DFT results

Formula; Space group; Theory; Result
Ti4Ga2CN; P-3m1; r2SCAN; "interband ε2 (3 eV) 14; interband ε2 (5 eV) 13"
Nb4GaC2S; P-6m2; r2SCAN; "interband ε2 (3 eV) 14; interband ε2 (5 eV) 9.7"
Sc2ZrAlN; P4/mmm; r2SCAN; "interband ε2 (0.5 eV) 6.5; interband ε2 (0.75 eV) 2.1; interband ε2 (1 eV) 8.5; interband ε2 (1.25 eV) 10; interband ε2 (1.5 eV) 11; interband ε2 (2 eV) 26"
Bi5InNb3; P6/mmm; r²SCAN+rVV10; "interband ε2 (0.5 eV) 68; interband ε2 (0.75 eV) 31; interband ε2 (1 eV) 20; interband ε2 (1.25 eV) 23; interband ε2 (1.5 eV) 26; interband ε2 (2 eV) 18"
Mg6PdZn; I4/mmm; r2SCAN; "interband ε2 (0.5 eV) 61; interband ε2 (0.75 eV) 34; interband ε2 (1 eV) 50; interband ε2 (1.25 eV) 44; interband ε2 (1.5 eV) 29; interband ε2 (2 eV) 18"
Fe2HfSi2; I4/mmm; r2SCAN; "interband ε2 (0.5 eV) 60; interband ε2 (0.75 eV) 48; interband ε2 (1 eV) 37; interband ε2 (1.25 eV) 31; interband ε2 (1.5 eV) 23; interband ε2 (2 eV) 25"
Sn2AgSe4; Fd-3m; r²SCAN+rVV10; "interband ε2 (0.5 eV) 0.50; interband ε2 (0.75 eV) 0.00; interband ε2 (1 eV) 0.00; interband ε2 (1.25 eV) 0.36; interband ε2 (1.5 eV) 3.0; interband ε2 (2 eV) 3.5"
TiIrSe4; C2/m; r²SCAN+rVV10; "interband ε2 (0.5 eV) 8.4; interband ε2 (0.75 eV) 21; interband ε2 (1 eV) 9.2; interband ε2 (1.25 eV) 17; interband ε2 (1.5 eV) 10; interband ε2 (2 eV) 13"
Rh3Dy2Si5; Ibam; r2SCAN; "interband ε2 (3 eV) 12; interband ε2 (5 eV) 10"
AlPdCoSc; F-43m; r2SCAN; "interband ε2 (3 eV) 10; interband ε2 (5 eV) 10"
Zn3Co5; Cmmm; r2SCAN; "interband ε2 (3 eV) 10; interband ε2 (5 eV) 7.6"
NiRh2Zn; I-4m2; r2SCAN; "interband ε2 (3 eV) 13; interband ε2 (5 eV) 5.4"